DFT results

amorphous InGaZnO4, O atom (bonded to 1 In, 1 Ga and 2 Zn; 2.86 Å from the defect) at interstitial H (charge -1; as a hydroxyl; nearest metals Ga at 2.5 Å, In at 2.6 Å, Zn at 2.8 Å, Zn at 2.9 Å and In at 3.1 Å)
functional: LAK on r2SCAN geometries
remark: such values missed their lab check; a learned potential made the glass; it may ionize in a larger cell; metals trap two of the electrons, and in HSE06 such forms are almost never as stable as charge +1
oxygen-17 quadrupolar coupling C_Q: -1.38 MHz